At the PBE level, Al3Ga2InN6 (#156) (-0.8% (10-10) biaxial strain) shows a calculated E_gap of 1.30 eV.
At the r2SCAN level, Cu4Ag2GaSn (Amm2) (-2% biaxial strain in the (010) plane) shows a calculated E_gap of 0.00 eV.
At the HSE06@PBE level, Al2InN3 (#156) shows a calculated E_gap of 2.19 eV.
According to r2SCAN, Ga2BP3 (#44) (pressurized to 10 GPa) has a calculated E_gap of 0.88 eV.